Computed values

According to r2SCAN meta-GGA, Sc3Rh4Si4 (space group Immm, No. 71) has an elastic constant C44 of 64.4 GPa, an elastic constant C55 of 84.4 GPa and an elastic constant C66 of 96.1 GPa.
According to r2SCAN meta-GGA, W2Fe3P (space group P63/mmc, No. 194) has an elastic constant C11 of 410 GPa, an elastic constant C12 of 156 GPa, an elastic constant C13 of 145 GPa, an elastic constant C33 of 434 GPa and an elastic constant C44 of 102 GPa.
At the r2SCAN meta-GGA level, YSc2Mg2 (space group Cmcm, No. 63) shows an elastic constant C44 of 5.3 GPa, an elastic constant C55 of 45.8 GPa and an elastic constant C66 of 45.1 GPa.
At the r2SCAN meta-GGA level, SrMnZrN3 (space group P21/m, No. 11) shows an elastic constant C11 of 173 GPa, an elastic constant C12 of 46.3 GPa, an elastic constant C13 of 62.3 GPa, an elastic constant C22 of 260 GPa, an elastic constant C23 of 13.2 GPa and an elastic constant C33 of 120 GPa.
According to r2SCAN meta-GGA, Y3Au4Al2 (space group C2/m, No. 12) has an elastic constant C44 of 43.1 GPa, an elastic constant C55 of 46.1 GPa, an elastic constant C66 of 46.6 GPa, an elastic constant C15 of -12.7 GPa, an elastic constant C25 of -11.8 GPa and an elastic constant C35 of -16.3 GPa.
According to r2SCAN meta-GGA, ZnCrTeO6 (space group P-31c, No. 163) has an elastic constant C11 of 309 GPa, an elastic constant C12 of 142 GPa, an elastic constant C13 of 76.2 GPa, an elastic constant C33 of 177 GPa, an elastic constant C44 of 41.6 GPa and an elastic constant C15 of -12.2 GPa.
At the r2SCAN meta-GGA level, Ir5InGa4 (space group P4/mmm) shows an elastic constant C11 of 369 GPa, an elastic constant C12 of 140 GPa, an elastic constant C13 of 184 GPa, an elastic constant C33 of 317 GPa, an elastic constant C44 of 69.1 GPa and an elastic constant C66 of 80.6 GPa.
At the r2SCAN meta-GGA level, Hf2ZrN4 (space group Cmcm, No. 63) shows an elastic constant C44 of 166 GPa, an elastic constant C55 of 73.0 GPa and an elastic constant C66 of 144 GPa.